Crystal, Space group, Theory, Calculated band gap [eV], measured
Ni4Cu2Zn3, #12, r²SCAN, 0.00, -
Cs2NaMnI6, #164, HSE06, 0.00, -
Ba3SrAu3, P21/m, r²SCAN, 0.00, -
SrBi2O(BO3)2, #176, r²SCAN+rVV10, 3.25, -
CsHP2O6, #2, HSE06, 7.24, -
K5CaTaP4, #9, r²SCAN+rVV10, 1.55, -
C24H18Cl4N2O8, #2, HSE06, 1.57, -
Nb4W5Mo, #123, r²SCAN, 0.00, -
V3Sb(PO4)6, #1, HSE06, 1.83, -
Mg3Ge2O5(OH)4, #157, HSE06, 4.82, -
Ba3PaRu2O9, #164, HSE06, 0.82, -
NaH2PO4 (sodium dihydrogen orthophosphate), #14, HSE06, 7.27, -
KCo2SbCl8, #148, HSE06, 3.78, -
Ca2TiO4, #62, GW (G0W0@r²SCAN), 6.74, -
MgAl2TeS6, C2/c, r²SCAN, 1.79, -
Zn3InGaO6, #160, HSE06, 2.80, "Zn3InGaO6 (amorphous): optical gap 2.95 eV (298 K, nominal target composition, film Zn content differs, Tauc plot)"